Calculated properties

Formula & Symmetry & Case & Functional & Remark & Result \\
\hline
pristine AlN (10-10) facet & - & C atom (in C3H9Si; bonded to 3 H and Si, and to Al of the surface) of reacted SiMe3Cl (split into C3H9Si (on Al and N) and Cl (on Al)), coverage 1.08 per nm² & r2SCAN on r2SCAN+rVV10 geometries & other products may be lower & Bader charge of C (ground state) -0.92 e; Bader charge of C (with the core hole, counting its charge) -1.52 e; adsorbate's gain of Bader electrons with the core hole (which overstates the charge transfer) 0.16 \\
F₂ adsorbed on the bare (0001) facet of Ti & - & coverage 0.84 per nm², reacted: split into 2 × F (on Ti), 1 F-F bond opened & vdW-DF2 & the same calculation in r2SCAN+rVV10 missed its lab check & reactive adsorption energy from the gas (negative if exothermic) -11.24 eV \\
a Si dangling bond (backed by one Ge, one O and one Si) near the interface of HfO2/SiO2 on Si0.75Ge0.25(001) strained to Si & - & 0.6 Å into the Si0.75Ge0.25 from interface 1, the upper (001) face of Si0.75Ge0.25 against SiO2, total charge +1, reaction: Si-H + H in a bond of the channel → bare Si + H2 & DFT-r2SCAN & one path at one site in one model; the same calculation in HSE06 missed its lab check & energy of the initial state relative to the neutral dangling bond alone, H2 in the gas and a hole at the valence edge of Si0.75Ge0.25 -0.03 eV; energy of the transition state relative to the neutral dangling bond alone, H2 in the gas and a hole at the valence edge of Si0.75Ge0.25 0.80 eV; energy of the final state relative to the neutral dangling bond alone, H2 in the gas and a hole at the valence edge of Si0.75Ge0.25 0.04 eV \\
near-interface N dangling bond back-bonded to two Si and one Ga for Si₃N₄ on polar GaN faces & - & 1.1 Å into the amorphous Si3N4 from interface 1, the Ga face, (0001), of GaN against Si3N4, total charge 0, reaction: N-H → bare N + H on a nearby anion & r2SCAN + harmonic transition-state theory & one path at one site in one model; only H's modes are counted; no tunnelling; not checked against measurements & kinetic isotope effect on the forward rate, hydrogen over deuterium (at 125 °C) 3.8; kinetic isotope effect on the forward rate, hydrogen over deuterium (at 400 °C) 2.3; kinetic isotope effect on the reverse rate, hydrogen over deuterium (at 125 °C) 3.6; kinetic isotope effect on the reverse rate, hydrogen over deuterium (at 400 °C) 2.2 \\
HfAl & Cmcm & 0.2 at.% excess Al & RPBE + transition-state theory with r2SCAN vibrations & the same calculation in r2SCAN missed its lab check on diffusion in compounds; a lower path may exist & Arrhenius activation energy at 300 °C of the net-transport (not tracer) diffusivity of Al (along a) 2.70 eV; log10 of the net-transport (not tracer) diffusivity of Al in cm²/s at 100 °C (along a) -38.5; log10 of the net-transport (not tracer) diffusivity of Al in cm²/s at 300 °C (along a) -25.8; log10 of the net-transport (not tracer) diffusivity of Al in cm²/s at 400 °C (along a) -22.3 \\
bare molybdenum(110) & - & reaction TaCl5 → TaCl4* + Cl* at a full inhibitor layer of (dimethylamino)trimethylsilane (bound by SiMe3(NMe2) → SiC5H14N* + ½ H2; 2.0 per nm²), 1.54 nm² cell, gas at 10 Pa & transition-state theory on rev-vdW-DF2//r2SCAN+rVV10 & not checked against measurements; from a constrained structure, not a true saddle; the inhibitors move aside, over an unknown barrier; the top may be a constrained point on the way into the layer; with estimated vibrations & Arrhenius activation energy of the reaction from the adsorbed state (400 °C) 0.38 eV; log10 of the rate constant of the reaction from the adsorbed state in s⁻¹ (400 °C) 10.8; log10 of the reverse rate constant in s⁻¹ (400 °C) -11.1; log10 of the reaction probability per collision (400 °C) -1.9 \\
Ni₂Al₃ & P-3m1, trigonal & off-center H on the Al site, the 1a Al site & r2SCAN + defect scattering theory & not checked against measurements & residual resistivity in the dilute limit (averaged over directions) 11.9 μΩ cm per at.%; residual resistivity in the dilute limit (along a) 10.0 μΩ cm per at.%; residual resistivity in the dilute limit (along c) 15.7 μΩ cm per at.% \\
p(2×2)-reconstructed clean Si(100) with buckled dimers & - & recoil ejection of Si from the surface, kick along the outward normal to the Si atom, which has 4 Si-Si bonds to the surface and lies 1.46 Å below the highest atom, 1.18 nm² cell at 0 K, one trajectory after a recoil of 10.49 eV & r2SCAN molecular dynamics & - & force pulling the Si back (at 6.46 fs) 3.78 eV/Å; force pulling the Si back (at 13.54 fs) 3.42 eV/Å; force pulling the Si back (at 20.03 fs) 2.29 eV/Å; force pulling the Si back (at 28.39 fs) 1.55 eV/Å; force pulling the Si back (at 37.37 fs) 1.71 eV/Å; force pulling the Si back (at 47.3 fs) 1.99 eV/Å \\
Re(CO)₅Br (solid) & - & molecular crystal, space group Pnma, 4 formula units per primitive cell & r2SCAN-D4//rev-vdW-DF2 & the same calculation in rev-vdW-DF2 missed its lab check on differences between like compounds & static sublimation energy (no vibrations) 92.0 kJ/mol; sublimation enthalpy at 298 K 87.2 kJ/mol; D4 dispersion part of the static sublimation energy 47.3 kJ/mol \\
interstitial H near the interface of Hf0.5Zr0.5O2/SiO2 on Si(001) & - & 1.0 Å into the Si from interface 1, the upper (001) face of Si against SiO2, bonded to 2 Si at charge +1, bonded to 1 Si at charge -1 & HISS & one site in one model; not converged with the cell's size; its depth differs with its charge; the same calculation in HSE06 missed its lab check & transition level above valence band of Si (+1/-1) 0.97 eV \\
the reaction Rh(CH2CHCH2)3* → Rh(CH2CHCH2)2* + CH2CHCH2* on Rh(111) precovered with 5.1 H per nm² & - & 1.57 nm² cell & optB88-vdW//rev-vdW-DF2 & the same calculation in rev-vdW-DF2 missed its lab check on clean surfaces' barriers; the clean surface was searched harder than the layer; only an estimate, as no saddle converged; the clean surface's value is doubtful & energy of the transition state less that on the clean surface, both relative to the gas -0.12 eV \\
bare tungsten(110) & - & reaction HfCp(NMe2)3 → C11H22HfN3* + H* (by C-H scission; HfCp(NMe2)3 = (cyclopentadienyl)tris(dimethylamido)hafnium) at a full inhibitor layer of pyridine (bound by pyridine → C5H4N* + ½ H2; 4.7 per nm²), 1.48 nm² cell, gas at 10 Pa & transition-state theory on optB88-vdW//r2SCAN+rVV10 & not checked against measurements; with estimated vibrations & Arrhenius activation energy of the reaction from the adsorbed state (250 °C) 3.00 eV; log10 of the rate constant of the reaction from the adsorbed state in s⁻¹ (250 °C) -20.7; log10 of the reaction probability per collision (250 °C) -32.4 \\
the fifth transition state in the aqueous cleavage of the Si-N bond of Si(NH2)2F-NHSiH3 (a cluster model of silicon nitride) by HF & - & 6 further explicit waters, etchant at 1 mol/L, associative path; at this point: H transfer & ωB97M-V/SMD//B3LYP-D4 & - & Si-N Wiberg bond order (bond to the leaving group) 0.52; intrinsic atomic orbital charge on the central Si 1.85 e; intrinsic atomic orbital charge on the leaving N -1.01 e \\
bare Mo(110) versus amorphous Si₃N₄ with surface densities of 4.3 nm⁻² NH₂ and 4.3 nm⁻² NH & - & initial uptake of bis(ethylbenzene)molybdenum after the inhibitor aniline (100 Pa; a layer with a one-molecule gap in each cell wherever it stays), precursor at 10 Pa & transition-state theory on r2SCAN+rVV10 (no better than guessing on published processes) & this method missed its lab check on sticking probabilities; first steps on ideal surfaces, not a film's selectivity; one patch of a glass that a learned potential made; the slab has a lower form; this approach missed its lab check on selectivity; uptake on Mo(110) may be too high; uptake on Si3N4 is rough & log10 of the uptake rate on Mo(110) over that on Si3N4 (150 °C) 18.2; log10 of the uptake rate on Mo(110) over that on Si3N4 (250 °C) 16.1; log10 of the uptake rate on Mo(110) over that on Si3N4 (350 °C) 14.6 \\
wurtzite gallium mononitride & P6₃mc, hexagonal & hafnium–vacancy complex (Hf_Ga–V_Ga), in the lowest form on its migration path & DFT-PBEsol & a rival form or path lies close; not checked against measurements & lowest principal value of the elastic dipole (positive if it expands the crystal) (charge -2, Fermi level at the valence band top) 3.5 eV; middle principal value of the elastic dipole (positive if it expands the crystal) (charge -2, Fermi level at the valence band top) 10.4 eV; highest principal value of the elastic dipole (positive if it expands the crystal) (charge -2, Fermi level at the valence band top) 11.5 eV \\
Ni/Si-terminated NiSi(111) slab with Ir substituted for one of its top-layer Si atoms & - & axes b < a < c, Ir relaxes off the site & rev-vdW-DF2 & a host atom moved far off its site & height of Ir above the clean surface's top atoms -0.68 Å; displacement of Ir from the lattice site 1.01 Å; distance from Ir to the nearest Si 2.29 Å; distance from Ir to the nearest Ni 2.56 Å; Bader charge of Ir -1.15 e; largest displacement of a host atom 1.50 Å \\
TiTaN₂ & I4₁/amd, tetragonal & cobalt replacing tantalum (Co_Ta), an ordered alloy & RPBE on r2SCAN geometries & not checked against measurements & solution energy (against bulk Co and bulk Ta) 2.02 eV \\
bare ruthenium(0001) & - & RuO4 adsorbed on a full inhibitor layer of benzaldehyde (bound by benzaldehyde → C7H5O* + ½ H2; 2.5 per nm²), less one molecule per cell,, 1.57 nm² cell & transition-state theory on r2SCAN+rVV10 & not checked against measurements; the adsorbed precursor has a lower state, perhaps behind a barrier; with estimated vibrations & Arrhenius activation energy of molecular desorption (250 °C) 4.49 eV; log10 of the prefactor of molecular desorption in s⁻¹ (250 °C) 17.7; log10 of the rate constant of molecular desorption in s⁻¹ (150 °C) -35.8; log10 of the rate constant of molecular desorption in s⁻¹ (250 °C) -25.6; log10 of the rate constant of molecular desorption in s⁻¹ (350 °C) -18.6 \\
otherwise hydrogen-covered silicon (001)-(2×1) surface with a germanium top layer & - & reaction SiHCl* → Si* + HCl(g) (elimination from an adsorbed fragment; the group's Cl leaves with one of its own H atoms) bridging neighbouring atoms of two dimers in one row (Ge and Ge), 2.36 nm² cell & transition-state theory on RPBE//r2SCAN+rVV10 & not checked against measurements & log10 of the rate constant of crossing the barrier in s⁻¹ (400 °C) -3.3; log10 of the rate constant of crossing the barrier in s⁻¹ (600 °C) 0.7; log10 of the rate constant of crossing the barrier in s⁻¹ (800 °C) 3.2; log10 of the rate constant of crossing the barrier in s⁻¹ (1000 °C) 4.9 \\
reaction of adsorbed Al(CH₃)₂Cl with adsorbed TiBr₄ to give adsorbed Al(CH₃)₂BrCl and adsorbed TiBr₃ on Al-terminated γ-TiAl(110) & - & - & harmonic transition-state theory on RPBE//rev-vdW-DF2 & may include the slab's own magnetism; the program warned about an electronic state; close to its periodic image, so may depend on the cell's size; only an estimate, as no saddle converged; further bonds break past the saddle & log10 of the forward rate constant in s⁻¹ (200 °C, per site at unit coverages) -1.1; log10 of the forward rate constant in s⁻¹ (300 °C, per site at unit coverages) 1.1; log10 of the forward rate constant in s⁻¹ (400 °C, per site at unit coverages) 2.7; log10 of the backward rate constant in s⁻¹ (300 °C, per site at unit coverages) -0.4 \\
methylated amorphous SiO2 (a model of SiOCH), with 2.8 Si-CH3 and 1.4 OH per nm² & - & reaction [C2H3O2]* + Ru(EtCp)(NC4H4) → EtCp* + [C2H3O2]Ru(NC4H4) (Ru(EtCp)(NC4H4) = (ethylcyclopentadienyl)(pyrrolyl)ruthenium) at a full inhibitor layer of acetic acid (bound by AcOH + OH* → C2H3O2* + H2O; 0.7 per nm²), 1.45 nm² cell, gas at 10 Pa & transition-state theory on r2SCAN+rVV10 & not checked against measurements; a higher saddle may lie on the way; from a constrained structure, not a true saddle; one patch of a glass that a learned potential made; the constraint may raise the top; the slab may have a lower form; with estimated vibrations & log10 of the prefactor of the reaction from the adsorbed state in s⁻¹ (250 °C) 11.8; log10 of the rate constant of the reaction from the adsorbed state in s⁻¹ (250 °C) -24.6 \\
β-gallium sesquioxide & - & manganese replacing gallium (Mn_Ga), in its lowest form at each charge & DFT-HSE06 & the supercell may bias an open shell's anisotropy; not checked against measurements & change in formation energy at a hydrostatic volume change of -1.5% (charge -1, Fermi level at the valence band top) 122 meV; change in formation energy at a hydrostatic volume change of +1.5% (charge -1, Fermi level at the valence band top) -122 meV; change in formation energy at -2% biaxial strain in the (001) plane (charge -1, Fermi level at the valence band top) 234 meV; change in formation energy at +2% biaxial strain in the (001) plane (charge -1, Fermi level at the valence band top) -363 meV; change in formation energy at -1% strain under uniaxial stress along [100] (charge -1, Fermi level at the valence band top) 28 meV; change in formation energy at +1% strain under uniaxial stress along [100] (charge -1, Fermi level at the valence band top) -31 meV \\
amorphous mixed oxide of indium, gallium and zinc in the atomic proportions 4:1:1 & - & O atom (bonded to 3 In and 1 Zn; 3.12 Å from the defect) at an O vacancy (charge 0; the missing O was bonded to 4 In; nearest metals In at 1.6 Å, In at 2.0 Å, In at 2.2 Å, In at 2.6 Å and Ga at 3.7 Å) & LAK on r2SCAN geometries & such values missed their lab check; a learned potential made the glass; it may ionize in a larger cell & quadrupole coupling C_Q of ¹⁷O 2.19 MHz \\
the gas-phase dissociative electron attachment e⁻ + SiFClBr → SiFCl⁻ + Br & - & - & CCSD(T)//ωB97X-D3(BJ) & not checked against measurements & thermochemical threshold energy at 0 K 1.24 eV \\